DFT results

potassium tetrafluoromanganate(III) (P2₁/c, #14), (010) face, 7.7 Å film | r²SCAN | ionization potential 5.83 eV
full-Heusler MnCo₂Ge, substitutional Ir impurity at the Mn site (IrMn), 12.5% Ir | MVS | density of states within about 0.4 eV of the Fermi level 0.448 states/eV per atom | spin polarisation near the Fermi level -1.75 % | net spin moment of the cell 42.31 μB | largest spin moment on one atom 3.357 μB
NiPdCu₄Zn₆ (I4/mmm, #139) | revTPSS | calculated band gap 0.00 eV
Y₄InSe₃ (I4/mmm, #139) | LDA | volume 23.7 Å³ per atom
InAg₈Te₆ (P1, #1), far pair | HSE06 (remark: doubtful: it includes the strain energy of another functional's geometry) | interaction energy of the pair (negative for attraction) 0.305 eV
GaAl₂N₂P (P1, #1), neutral vacant P site (VP) (next to 3 Al and 1 Ga), 24-atom cell | PBEsol | calculated gap between filled and empty levels 0.000 eV
NaZr₂AsTe₂ (R-3m, #166), neutral native Te interstitial (Teᵢ), 24-atom cell | r²SCAN | largest shift of a host atom 0.662 Å
Mg₂Sc₂MnS₆, (110) thin film, about 10 Å thick (on the ordered crystal's own axes) | HSE06 | largest spin moment on one atom 4.444 μB